Simulation summary

* reaction of HfF4 with Si2H6 to form Hf(SiH3)F3 and SiH3F in the gas phase: transition-state theory with Eckart tunneling on r2SCAN-D4//ωB97X-D3(BJ) (remark: not checked against measurements) log10 of the bimolecular rate constant in cm³/(molecule·s) at 100 °C (high-pressure limit) -32.3, log10 of the bimolecular rate constant in cm³/(molecule·s) at 200 °C (high-pressure limit) -28.4, log10 of the bimolecular rate constant in cm³/(molecule·s) at 300 °C (high-pressure limit) -25.8, log10 of the bimolecular rate constant in cm³/(molecule·s) at 400 °C (high-pressure limit) -24.0
* HfO2(-111) (monoclinic, clean surface), surface Hf atom (bonded to 6 O, and to F of the adsorbate; 0.8 Å below the adsorbate-free surface's top heavy atom) beside intact adsorbed MoF6, coverage 0.76 per nm²: HSE06 ΔSCF on r2SCAN+rVV10 geometries (remark: its lab check passed, but had no case like this; at best metastable, as a reacted form is lower; less sure for a transition metal in a compound) ΔE_B(Hf 4f7/2) relative to the substrate line -0.03 eV
* the reaction CH2CHCH* → CH2CHC* + H* on Co/Si-terminated CoSi(100): r2SCAN+rVV10//rev-vdW-DF2 (remark: not checked against measurements; the slab's lower magnetic state isn't used) ΔE_r (each adsorbed species calculated separately) 0.45 eV
* aqueous [Ce(C3H3O4)(H2O)7]²⁺, capped square antiprismatic, doublet, ligand bound by 2 carboxyl O, protonated at carboxyl O; ligand, in any protonation state: malonate: B3LYP-D4/C-PCM with 12 explicit outer waters average Ce–O(carboxyl) bond length 2.676 Å, d_avg(Ce–OH₂) 2.597 Å, number of hydrogen bonds accepted from the solute by outer-shell water molecules 13, no. of H-bonds accepted from outer H₂O 5
* interstitial O2 in a-InGaZnO4, at a site beside a void where it rests at charge 0 as a triplet O2 molecule, with O bonded to In at 2.62 Å, and O bonded to no metal: HSE06 hybrid DFT (remark: a learned potential made the glass; not checked against measurements, and a related check on crystals missed; one site in one model) charge-state transition level (0/−) under the CBM 0.64 eV
* a-InZnO (In:Zn = 1:3), O atom (neighbours Zn at 1.90 Å (which has 4 O), Zn at 1.93 Å (4 O), In at 2.08 Å (5 O); 2.77 Å from the defect) at an O vacancy holding two H (charge 0; as two H on metals; the missing O was bonded to 1 In and 3 Zn; nearest metals Zn at 1.9 Å, Zn at 2.1 Å, Zn at 2.2 Å, In at 2.3 Å and Zn at 3.0 Å): LAK ΔSCF on r2SCAN geometries (remark: not checked against measurements; a learned potential made the glass) core-electron binding energy shift ΔCEBE of O 1s from the O mean in the defect-free film -0.32 eV
* decomposition of adsorbed CH2C(C)CO to adsorbed CH2CC and adsorbed CO on the Ru(10-15) surface: harmonic transition-state theory on optB88-vdW//rev-vdW-DF2 (remark: the same calculation in rev-vdW-DF2 missed its lab check on barriers) log₁₀ of the forward rate constant k_f (s⁻¹) at 200 °C 13.0, log₁₀ of the forward rate constant k_f (s⁻¹) at 300 °C 13.1, log₁₀ of the forward rate constant k_f (s⁻¹) at 400 °C 13.1, log10 of the reverse rate coefficient in s⁻¹ per surface site at 300 °C, for unit coverages of the reacting species 3.6
* Si(001)-2×1 with adsorbed H on all spectator sites, band of the symmetric Si-H stretch of SiH3 bonded to Ge (one mode per cell) at the reacting site after the step SiH3CH3(g) → SiH3* + CH3* (at neighbouring atoms of two dimers in one row (bare Ge and bare Ge)), 2.4 nm² cell: rev-vdW-DF2 (remark: the product may have lower forms) harmonic vibrational frequency 2127 cm⁻¹
* the aqueous cleavage of the Si-O bond of Si(OSiH3)2Cl-OSiH3 (a cluster model of SiO2) by F⁻, 3 further explicit waters, etchant at 1 mol/L, associative path: ωB97M-V/SMD//B3LYP-D4 (remark: this method missed its lab check; the change with temperature is unreliable; a lower path may exist) free energy of activation ΔG_act (80 °C, max. rise from reactants or any prior minimum) 101.9 kJ mol⁻¹, per-bond log10 TST rate (rate in s⁻¹) for 1 M etchant at T = 80 °C -2.2
* a-InGaO (In:Ga = 1:1), Ga atom (bonded to 4 O at 1.81 to 1.88 Å), defect-free, quenched sample 4: r2SCAN with semicore states (remark: such values missed their lab check; a learned potential made the glass) C_Q (e²qQ/h) of ⁷¹Ga 25.2 MHz
* a free-standing (101) film of 6 cation layers cut from tetragonal (P42/nmc) Hf0.5Zr0.5O2, indexed on a 3.6 × 3.6 × 5.2 Å cell, Hf and Zr in alternate planes, bare, doped with 2 Gd for Hf and 1 O vacancy per 45 Å² cell, dopants in the second cation layer: LDA on r2SCAN+rVV10 geometries (remark: not checked against measurements) dissolution energy of bixbyite Gd2O3 with displaced host cations forming monoclinic HfO2 -0.791 eV per Gd, doping-induced change in the vacuum level difference (dopant-side surface minus opposite surface) -1.07 eV
* ordered Si0.5Ge0.5 (space group F-43m, cubic), Ge primary knock-on atom (PKA), bonded to 4 Si, 144-atom cell at 0 K, kicked about 3° off [-1-1-1], 3° from pointing at a bonded neighbour, on a line that passes 0.1 Å from the Si atom 2.4 Å ahead, one trajectory after a recoil of 11.9 eV: r2SCAN molecular dynamics time of maximum E_pot 119.3 fs, displacement of the primary knock-on atom from its lattice site at maximum potential energy 1.57 Å, Ge–Ge distance of closest approach in the simulation cell 2.39 Å, minimum Ge–Si distance reached in the cell 1.82 Å, Si–Si distance of closest approach in the simulation cell 2.41 Å
* I substituting for one Al atom at a depth of 4.4 Å in Al/Ir-terminated IrAl(110): r2SCAN+rVV10 on rescaled rev-vdW-DF2 geometries (remark: the same calculation in rev-vdW-DF2 missed its lab check on pure metals) substitution energy ΔE_sub (I source: HI gas minus 0.5 H2, Al sink: solid Al) 8.24 eV
* the gas-phase reaction AlH2(dmap) → AlH2(CH3N(CH2)CH3) + CH3CHO, dmap: 1-dimethylamino-2-propoxide: optB88-vdW//PBE0-D3(BJ) (remark: the same calculation in ωB97M-V missed its lab check on main-group barriers; the saddle lies below the separated products) Eyring activation enthalpy at 298 K (single step) 223.8 kJ mol⁻¹
* amorphous SiO2 of low density, one triplet O2 molecule, at one cell's bottleneck, centred 3.41 Å from the nearest atom of the undisturbed glass, closest contact O to O 3.04 Å: r2SCAN on r2SCAN+rVV10 geometries (remark: not checked against measurements; the glass is a bond-switching model; the search can miss sites where the gas takes an electron or reacts; the top is approximate, as no saddle converged) activation energy of permeability (peak of the lowest-barrier path across the glass, gas-phase reference) -0.05 eV, diffusion activation energy E_D (maximum along the most favourable pathway through the glass, measured from the most stable site) 0.06 eV
* Si–O bond cleavage in Si(OSiH3)(OH)2-OSiH3 (a cluster model of SiO2) by H2O2 in aqueous solution with the reagent's O–O bond left intact, 3 further explicit waters, etchant at 1 mol/L, associative path: ωB97M-V/SMD//B3LYP-D4 (remark: this method missed its lab check; the change with temperature is unreliable) free energy of activation ΔG_act (80 °C, max. rise from reactants or any prior minimum) 94.4 kJ mol⁻¹, per-bond log10 TST rate (rate in s⁻¹) for 1 M etchant at T = 80 °C -1.1
* Si DB (Si_3 back-bonded) near SiO2/Si0.75Ge0.25(001), with Si0.75Ge0.25 strained to Si, 0.8 Å into the Si0.75Ge0.25 from interface 2, total charge 0, reaction: Si• + H2O → Si-OH + H: LC-ωPBE (remark: one path at one site in one model; the bonds that change differ from those named; the released atom ends up bonded, not free; not checked against measurements) TS energy referenced to the separated reactants, neutral dangling bond and gas-phase H2O 1.27 eV, relative energy of the final state (zero: separated neutral dangling bond and H2O gas molecule) 0.23 eV
* the gas-phase reaction Ir(hfac)(chd) → Ir(hfac) + chd, chd: 1,3-cyclohexadiene, hfac: hexafluoroacetylacetonato: r2SCAN-D4//PBE0-D3(BJ) (remark: not checked against measurements) BDE at 298 K 417.0 kJ mol⁻¹
* transition state 1 of the Y(OH)F(H2O)-OY(OH)2(H2O) + HF2⁻ reaction in water (Y–O scission, cluster model of Y2O3), 3 further explicit waters, etchant at 1 mol/L, a path on which the metal first binds the new group; at this point: Y-F forms: B3LYP-D4/C-PCM distance between the central Y and the leaving O 2.307 Å, imaginary-mode frequency ν_i (magnitude) 106 cm⁻¹, internuclear distance of the nascent Y–F bond 3.009 Å, angle between the forming bond and the leaving-group bond 73 deg
* Al/Pd(111) (single adatom): r2SCAN+rVV10 (remark: this method missed its lab check on metal adatoms; the slab's magnetism may be an artefact) atomic adsorption energy with respect to the isolated atom (negative means binding) -4.999 eV
* Ni2CaSi2 (space group I4/mmm, tetragonal), r2SCAN structure: r2SCAN + Boltzmann transport with a constant mean free path (remark: this method missed its lab check; the bands' parts of the mean Hall coefficient nearly cancel, so unequal scattering could change even its sign) apparent carrier concentration from the magnitude of the mean Hall coefficient at 295 K 13.6 ×10²² cm⁻³, Hall mobility at 295 K divided by the mean free path in nm 0.487 cm2/V·s
* Ta(NH3)Br5* → Ta(NH2)Br5* + H* on the N-terminated ε-TaN(10-11) surface: harmonic transition-state theory on rev-vdW-DF2 (remark: this method missed its lab check on barriers) log₁₀ of the forward rate constant k_f (s⁻¹) at 200 °C 10.8, log₁₀ of the forward rate constant k_f (s⁻¹) at 300 °C 11.1, log₁₀ of the forward rate constant k_f (s⁻¹) at 400 °C 11.3, log10 of the reverse rate coefficient in s⁻¹ per surface site at 300 °C, for unit coverages of the reacting species -1.7
* the gas-phase dissociative ionization e⁻ + HfCl2(OtBu) → HfCl(OtBu) + Cl⁺ + 2 e⁻: r2SCAN-D4//ωB97X-D3(BJ) (remark: not checked against measurements; the spin-orbit correction may lower a closed shell slightly too much) thermodynamic energy threshold E_thr at 0 K 18.47 eV
* phosphosilicate glass (PSG) with P:Si = 1:8 (Si32P4O74 model), reaction Si-O + HBr → Si-Br + H-O of one molecule with one Si-O bond, at one 1.63 Å bond picked for a low transition state, with the attacked Si bonded to 4 O, and the leaving O to 2 Si at an angle of 126° to the bond: r2SCAN on r2SCAN+rVV10 geometries (remark: barely checked against measurements; the glass is a bond-switching model; probably about 0.2 eV too low, to judge by coupled cluster on molecules; the attacked bond doesn't fully break) ΔE‡ (relative to the separated gas molecule and glass) 1.01 eV, barrier height from the molecule's lowest-energy configuration adjacent to the bond 1.07 eV
* the gas-phase dissociative ionization e⁻ + ScF2 → ScF + F⁺ + 2 e⁻: B2GP-PLYP-D3(BJ)//ωB97X-D3(BJ) (remark: not checked against measurements) thermodynamic energy threshold E_thr at 0 K 23.87 eV
* plasma-free ALD of Mo metal on Mo(321) by successive pulses of Mo(C6H6)2, O2 and H2, doses: 10 Pa for 2 s then 100 Pa for 10 s then 100 Pa for 10 s, with 5 s purges: a mean-field microkinetic model on rev-vdW-DF2 (worse than guessing on published processes) (remark: this model missed its lab check; every site acts as a step edge in the model; the precursor already loosens a ligand as it lands; the model has no sink for the precursor's carbon, so any that stays limits growth; saturation is unsure, as dense layers rebuild the surface; no growth of Mo, with solid MoO2 favoured; that may be false, as this functional puts deposition too far uphill; the lack of growth may be false, as a ligand can't leave in the model) net Mo atom uptake per ALD cycle at 100 °C 0.00 atoms/nm², net Mo atom uptake per ALD cycle at 200 °C 0.00 atoms/nm², net Mo atom uptake per ALD cycle at 300 °C 0.00 atoms/nm²
* [Al(C2H5NO2)(OH)(H2O)4]2+ (solvent: water), octahedral, singlet, ligand bound by 1 carboxyl O, protonated at amine N; ligand, in any protonation state: glycinate: B3LYP-D4/C-PCM with no outer waters largest harmonic vibrational wave number ν̃ 3853 cm⁻¹
* a shorted capacitor of polar (Pca21) ZrO2 (001) between Ag(111) electrodes, 8 cation planes thick, fcc Ag strained to fit the film, abrupt single-domain model, polarization counted from cubic fluorite, at the interface that the polarization points toward: r2SCAN+rVV10 (remark: not checked against measurements; the electrode is strained by up to 5.3%) vertical distance between the outermost film cations and the electrode's surface plane 2.71 Å, intralayer buckling of the electrode's 1st layer 0.27 Å, areal Bader charge density of the nearer half of the electrode -1.67 e/nm², mean QTAIM charge of the outermost O atoms in the film -1.28 e, largest outward offset of the film's O from its terminal cation layer 0.39 Å
* aqueous cleavage of the B-O bond of B(OH)2-OSi(OH)3 (a cluster model of borosilicate glass) by water (helped by H2PO4⁻), 3 further explicit waters, etchant at 1 mol/L, associative path: r2SCAN-D4/SMD//B3LYP-D4 (remark: this method missed its lab check; the change with temperature is unreliable) per-bond log10 TST rate (rate in s⁻¹) for 1 M etchant at T = 80 °C 8.3, per-bond log10 TST rate (rate in s⁻¹) for 1 M etchant at T = 160 °C 7.2
* polar Pca2₁ HfO2 containing Ba on 3.12% of cation sites together with compensating O-site vacancies on 1.56% of O sites, (001) film at -3% biaxial strain, one quasi-random Hf31BaO63 cell, lowest unconstrained path found for polarization reversal in 32 formula units: r2SCAN meta-GGA (remark: not checked against measurements; the path passes a structure below both polar states) barrier height for polarization switching 30.6 meV per formula unit
* C2H5 adsorbed on Ir(111), 1.03 nm² cell: optB88-vdW//rev-vdW-DF2 (remark: a forced packing, past saturation) average formation energy per adsorbate with respect to CH4 and H2 gases, 9.7 adsorbates/nm² 1.98 eV
* H interstitial in amorphous In-Zn-O (In:Zn = 1:5): HSE06 hybrid DFT (remark: a learned potential made the glass; not checked against measurements; the RPA puts such levels lower in energy) sample-to-sample standard deviation of the transition level ε(+1/-1) between the lowest-energy sites of the respective charge states, with only the hydride counted at q = -1 0.19 eV